DFT results

With PBEsol, we obtain for cubic LiH [No. 225] (applied [110]–[001] shear of +5.4%) an energy relative to the unstrained structure of 3.484 meV atom⁻¹ and a shear stress of 2.633 GPa.
Calculations on monoclinic Li2Pt7Pd7 [No. 8] (-1.6% equibiaxial strain in (010)) with PET-OMat-S (machine-learned potential) yield an energy relative to the unstrained structure of 6.485 meV atom⁻¹ and a direction-averaged in-plane stress σ_ip (positive for tension) of -4.387 GPa.
Calculations on V2SSe3 [P3m1] (-2% biaxial strain in the (0001) plane) with LDA (remark: doubtful) yield an energy relative to the unstrained structure of 10.45 meV atom⁻¹ and a direction-averaged in-plane stress σ_ip (positive for tension) of -4.112 GPa.
With MACE-MPA-0+D3(BJ) (machine-learned potential), we obtain for M-YNbO4 (-0.8% [100] uniaxial strain) an energy relative to the unstrained structure of 0.394 meV atom⁻¹ and an axial stress under uniaxial loading (tensile positive) of -1.276 GPa.
With LDA, we obtain for MnP-type NiSi [Pnma] (-1.6% biaxial strain in the (010) plane) (remark: doubtful) an energy relative to the unstrained structure of 3.711 meV atom⁻¹.
Calculations on BaCaF2Cl2 [P4mm] (+1.6% uniaxial strain along [001]) with SevenNet-0 (machine-learned potential) yield an energy relative to the unstrained structure of 0.567 meV atom⁻¹ and an axial stress under uniaxial loading (tensile positive) of 0.538 GPa.
With PBE, we obtain for orthorhombic Ga2AsSb [No. 25] (+1% equibiaxial strain in (001)) an energy relative to the unstrained structure of 1.398 meV atom⁻¹ and a direction-averaged in-plane stress σ_ip (positive for tension) of 0.866 GPa.
Calculations on Y2In2AlN5 [R-3m] (+3% biaxial strain in the (0001) plane) with PET-OMAD-S (machine-learned potential) yield an energy relative to the unstrained structure of 24.25 meV atom⁻¹ and a direction-averaged in-plane stress σ_ip (positive for tension) of 9.999 GPa.
With MACE-MPA-0+D3(BJ) (machine-learned potential), we obtain for ferroelectric LiNbO3 [R3c] (-3% uniaxial strain along [1-100], other dimensions held) an energy relative to the unstrained structure of 6.128 meV atom⁻¹ and an axial stress under uniaxial loading (tensile positive) of -6.259 GPa.
With PET-OMat-S (machine-learned potential), we obtain for trigonal In2GaP3 [No. 156] (+1% equibiaxial strain in (0001)) an energy relative to the unstrained structure of 2.032 meV atom⁻¹ and a direction-averaged in-plane stress σ_ip (positive for tension) of 1.307 GPa.
With SevenNet-0 (machine-learned potential), we obtain for orthorhombic SrCa3Zn2N4 [No. 38] (+0.75% equibiaxial strain in (001)) an energy relative to the unstrained structure of 0.737 meV atom⁻¹ and a direction-averaged in-plane stress σ_ip (positive for tension) of 0.904 GPa.
Calculations on BaMnO3 [R3m] (+1.5% biaxial strain in the (0001) plane) with PET-OMat-S (machine-learned potential) yield an energy relative to the unstrained structure of 4.306 meV atom⁻¹ and a direction-averaged in-plane stress σ_ip (positive for tension) of 3.259 GPa.
Calculations on orthorhombic In7NP3As3 [No. 44] (+0.75% equibiaxial strain in (001)) with GFN1-xTB (tight binding) yield an energy relative to the unstrained structure of 0.594 meV atom⁻¹ and a direction-averaged in-plane stress σ_ip (positive for tension) of 0.500 GPa.
With AM05, we obtain for ScAl2N3 [P3m1] (-1% biaxial strain in the (0001) plane) an energy relative to the unstrained structure of 2.636 meV atom⁻¹ and a direction-averaged in-plane stress σ_ip (positive for tension) of -3.749 GPa.
Calculations on monoclinic Pb2SO5 [No. 12] ((001)-plane biaxial strain: +2%, cell clamped out of plane) with PBE yield an energy relative to the unstrained structure of 2.947 meV atom⁻¹ and a direction-averaged in-plane stress σ_ip (positive for tension) of 1.485 GPa.
Calculations on orthorhombic Cu6GaSn [No. 25] (+1.6% equibiaxial strain in (001)) with PET-OMAD-S (machine-learned potential) yield an energy relative to the unstrained structure of 3.309 meV atom⁻¹ and a direction-averaged in-plane stress σ_ip (positive for tension) of 2.500 GPa.
Calculations on a 2D sheet of Hf2TiSnS8 (uniaxial strain of +1% in the sheet plane, transverse to the shortest primitive vector) with PBEsol yield an energy relative to the unstrained structure of 0.711 meV atom⁻¹ and an in-plane uniaxial stress (+ tensile, − compressive) of 0.686 N/m.
With PBE, we obtain for trigonal Al5InSb6 [No. 157] ((0001)-plane biaxial strain: +2%, cell clamped out of plane) an energy relative to the unstrained structure of 8.661 meV atom⁻¹ and a direction-averaged in-plane stress σ_ip (positive for tension) of 2.120 GPa.
Calculations on triclinic Li4GeO4 [No. 2] ((001)-plane biaxial strain: +2%, cell clamped out of plane) with PET-OMat-S (machine-learned potential) yield an energy relative to the unstrained structure of 4.026 meV atom⁻¹ and a direction-averaged in-plane stress σ_ip (positive for tension) of 2.950 GPa.
With r²SCAN+D3(BJ)-ATM, we obtain for hexagonal WS2 [No. 194] (+2.4% equibiaxial strain in (0001)) an energy relative to the unstrained structure of 19.30 meV atom⁻¹ and a direction-averaged in-plane stress σ_ip (positive for tension) of 6.823 GPa.
With PET-OMat-S (machine-learned potential), we obtain for orthorhombic AgCuCd [No. 74] (+1.5% [001] uniaxial strain) an energy relative to the unstrained structure of 0.413 meV atom⁻¹ and an axial stress under uniaxial loading (tensile positive) of 0.513 GPa.
With rev-vdW-DF2, we obtain for trigonal Mo4S5SeTe2 [No. 156] (-3% equibiaxial strain in (0001)) an energy relative to the unstrained structure of 28.05 meV atom⁻¹ and a direction-averaged in-plane stress σ_ip (positive for tension) of -7.787 GPa.
Calculations on zinc-blende InP [No. 216] ((001)-plane biaxial strain: +2%, cell clamped out of plane) with SCAN yield an energy relative to the unstrained structure of 8.399 meV atom⁻¹ and a direction-averaged in-plane stress σ_ip (positive for tension) of 2.846 GPa.
With SevenNet-0 (machine-learned potential), we obtain for W2GeSi3 [C2/m] (+1% uniaxial strain along [100]) an energy relative to the unstrained structure of 0.745 meV atom⁻¹ and an axial stress under uniaxial loading (tensile positive) of 1.749 GPa.
With MACE-MPA-0 (machine-learned potential), we obtain for orthorhombic AsNbO4 [No. 33] (uniaxial ε_[001] = +2.4%, ε_⊥ = 0) an energy relative to the unstrained structure of 3.190 meV atom⁻¹ and an axial stress under uniaxial loading (tensile positive) of 2.847 GPa.
Calculations on KRbAu2 [Fm-3m] (-2.4% biaxial strain in the (001) plane) with MACE-MPA-0 (machine-learned potential) yield an energy relative to the unstrained structure of 3.049 meV atom⁻¹ and a direction-averaged in-plane stress σ_ip (positive for tension) of -0.607 GPa.
With rigid-ion Morse (force field), we obtain for SrTiO3 [P63/mmc] (-1% uniaxial strain along [1-100]) an energy relative to the unstrained structure of 0.851 meV atom⁻¹ and an axial stress under uniaxial loading (tensile positive) of -2.154 GPa.
With MEAM (force field), we obtain for tetragonal MnFeCo6 [No. 123] (-0.8% [110] uniaxial strain) an energy relative to the unstrained structure of 0.515 meV atom⁻¹ and an axial stress under uniaxial loading (tensile positive) of -1.852 GPa.
Calculations on cubic KF [No. 225] (+1.2% equibiaxial strain in (111)) with MACE-MPA-0 (machine-learned potential) yield an energy relative to the unstrained structure of 0.937 meV atom⁻¹ and a direction-averaged in-plane stress σ_ip (positive for tension) of 0.620 GPa.
Calculations on chalcopyrite CuGaSe2 [No. 122] (+1.5% equibiaxial strain in (001)) with LDA yield an energy relative to the unstrained structure of 2.548 meV atom⁻¹ and a direction-averaged in-plane stress σ_ip (positive for tension) of 1.308 GPa.
With PBEsol, we obtain for trigonal Ga2AlP3 [No. 156] (+1% [0001] uniaxial strain) an energy relative to the unstrained structure of 0.913 meV atom⁻¹ and an axial stress under uniaxial loading (tensile positive) of 1.540 GPa.
Calculations on SnGe [Fmmm] (+1.5% shear strain between [010] and [100]) with PET-OMAD-S (machine-learned potential) yield an energy relative to the unstrained structure of 0.398 meV atom⁻¹ and a shear stress of 0.370 GPa.